{"compound": "bare (10-10) surface of AlN", "system": "ordered monolayer of the phosphonic acid C12H27O3P (R-PO(OH)2 → RPO3H* + H*, R = dodecyl, H* on a surface anion)", "method": "BEEF-vdW on rev-vdW-DF2 geometries", "remark": "not checked against measurements; a small difference, which magnifies errors; at one density or more, protons moved, so the layer isn't quite the equation's product", "reaction energy per added molecule (on going from 2.59 to 3.24 per nm², negative if favourable) [eV]": -7.3}
{"compound": "amorphous In-Zn-O with In:Zn = 1:2", "system": "In atom (bonded to 5 O at 2.07 to 2.19 Å), defect-free quenched configuration #3", "method": "r2SCAN with semicore states", "remark": "such values missed their lab check, which had only other elements; a learned potential made the glass", "quadrupole coupling C_Q of ¹¹⁵In [MHz]": 316}
{"compound": "polar o-ZrO2 co-doped with cation-site Ta (6.25%) and anion-site N (3.12%)", "system": "zero pressure, one Zr30Ta2O62N2 SQS", "method": "r2SCAN+rVV10", "mean bond length of N [Å]": 2.106}
{"compound": "fourth TS on the aqueous pathway for HF-induced Ge–O bond cleavage in the Ge(OH)3–OGe(OH)3 cluster representing GeO2", "system": "1 further explicit water, etchant at 1 mol/L, associative path; at this point: Ge-O breaks", "method": "B3LYP-D4/C-PCM", "Ge-O distance (bond to the leaving group) [Å]": 2.639, "magnitude of the imaginary frequency [cm-1]": 69}
{"compound": "dissociation of adsorbed Rh(cyclo[CCHCHCHCH])(C2H4)2 into Rh(C2H4)2* and cyclo[CCHCHCHCH]* on Rh(100)", "method": "harmonic transition-state theory on RPBE//rev-vdW-DF2", "remark": "the saddle has no imaginary mode on a rigid slab", "log10 of the backward rate constant in s⁻¹ (300 °C, per site at unit coverages)": 8.6}
{"compound": "reaction MoO2(acac)2* → MoO2(acac)* + acac* on Mo(110) precovered with 4.6 NH per nm²", "system": "1.75 nm² cell, acac: acetylacetonate", "method": "r2SCAN+rVV10//rev-vdW-DF2", "remark": "the same calculation in rev-vdW-DF2 missed its lab check on clean surfaces' barriers; only an estimate, as no saddle converged", "activation barrier from the adsorbed reactant [eV]": 1.69, "energy of the transition state relative to the gas-phase reactant [eV]": -4.46, "energy of the transition state less that on the clean surface, both relative to the gas [eV]": 2.12}
{"compound": "amorphous In-Ga-O with In:Ga = 3:1", "system": "H atom (of a hydroxyl; nearest O at 0.973 and 1.98 Å; its O has Ga at 2.05 Å (which has 6 O), In at 2.15 Å (6 O)) at interstitial H (charge +1; as a hydroxyl; nearest metals Ga at 2.2 Å, In at 2.6 Å, In at 3.0 Å, Ga at 3.1 Å and In at 3.2 Å)", "method": "r2SCAN", "remark": "such values missed their lab check, which had only other elements; a learned potential made the glass", "quadrupole coupling C_Q of ²H [MHz]": 0.274, "field-gradient asymmetry η": 0.07}
{"compound": "Cl_O at a singly Si-coordinated O dangling-bond site near the amorphous SiO2/1L-MoS2 interface", "system": "0.5 Å into the a-SiO2 from interface 1", "method": "HSE06+D3(BJ)", "remark": "one site in one model; not checked against measurements", "passivation reaction energy (negative if exothermic) exchanging atoms with Cl2 molecules and O2 molecules (Fermi level at mid-gap of monolayer MoS2) [eV]": -0.87}
{"compound": "Al2O3 film on the Ga-terminated GaAs(001) substrate", "system": "Ga atom (bonded to 1 O at 1.85 Å and 2 As at 2.35 to 2.40 Å; 0.0 Å from the defect's centre; 1.1 Å into the GaAs from the interface) at a Ga dangling bond (backed by two As and one O) (charge +1; 1.1 Å into the GaAs from the interface) in a stack", "method": "HSE06", "remark": "one small model of the interface", "intrinsic-atomic-orbital (IAO) charge of Ga (ground state) [e]": 0.59}
{"compound": "wurtzite ZnO(10-10) face after fluorination to 11.9 F atoms per nm²", "system": "O atom (bonded to H and C; donating an H bond to O) of intact adsorbed acetylacetone (enol), 0.75 nm⁻² coverage", "method": "PBEsol ΔSCF on r2SCAN+rVV10 geometries", "remark": "not checked against measurements; the surface is metastable, as it has a lower form; at best metastable, as a reacted form is lower; a bond of the surface opens", "core-level O 1s binding-energy shift (relative to O bonded to H and C in gaseous Hacac) [eV]": 1.20}
{"compound": "β-Ga2O3", "space_group": "C2/m, no. 12", "system": "Zn interstitial defect, +2 charge state, 1 × 10²⁰ defects per cm³, excluding scattering by free carriers, isotropic average", "method": "PBEsol (partly with r2SCAN force constants) + T-matrix and Boltzmann transport", "remark": "the same calculation in r2SCAN missed its lab check on dopants that give free carriers; the defect's scattering is probably a little low; probably a little high, from the phonon mesh", "reduction of the lattice thermal conductivity at 300 K [%]": 28, "added thermal resistivity at 300 K [m K/kW]": 23}
{"compound": "first intermediate in the aqueous cleavage of the Si-O bond of Si(NH2)2(OH)-OSiH3 (a cluster model of silicon oxynitride) by H3PO4 with H3O⁺", "system": "3 further explicit waters, etchant at 1 mol/L, its parts already together, associative path; at this point: adduct", "method": "ωB97M-V/SMD//B3LYP-D4", "Si-O Wiberg bond order (bond to the leaving group)": 0.70, "intrinsic atomic orbital charge on the central Si [e]": 1.83, "intrinsic atomic orbital charge on the leaving O [e]": -1.02}
{"compound": "Tb-doped polar orthorhombic ZrO2 (Pca2₁) with Tb on 18.8% of cation sites and charge-compensating vacancies on 4.69% of O sites", "system": "zero pressure, one Zr26Tb6O61 SQS", "method": "r2SCAN+rVV10", "remark": "not checked against measurements; the polar phase is strongly distorted; a more distorted form of the stress-free polar phase is lower", "lattice constant a [Å]": 5.249, "lattice constant b [Å]": 5.139, "lattice constant c [Å]": 5.171}
{"compound": "H-covered Ge(001)-2×1", "system": "reaction BH3(g) + H* → BH2* + H2(g) (exchange with a surface group; the two bonds swap partners) at a surface Sn atom next to Ge, 2.56 nm² cell", "method": "rev-vdW-DF2//r2SCAN+rVV10", "remark": "not checked against measurements; no saddle was found", "activation barrier (from the adsorbed state) [eV]": 0.91}
{"compound": "gas-phase protolysis Ru(acac)3 + HI → Ru(acac)2I + Hacac", "system": "Hacac: acetylacetone (enol), acac: acetylacetonate", "method": "ωB97X-D3(BJ)", "Ru-I distance (new bond in the first product) [Å]": 2.54, "Ru-I Mayer bond order (new bond in the first product)": 1.15, "Hirshfeld charge on the Ru in the first product [e]": 0.51, "H-O distance (new bond in the second product) [Å]": 1.01, "H-O Mayer bond order (new bond in the second product)": 0.86}
{"compound": "the fifth transition state in the aqueous cleavage of the Si-N bond of SiF3-NHCH3 (a cluster model of SiCN) by H3PO4", "system": "3 further explicit waters, etchant at 1 mol/L, associative path; at this point: Si-N breaks", "method": "B3LYP-D4/C-PCM", "Si-N distance (bond to the leaving group) [Å]": 3.420, "magnitude of the imaginary frequency [cm-1]": 61}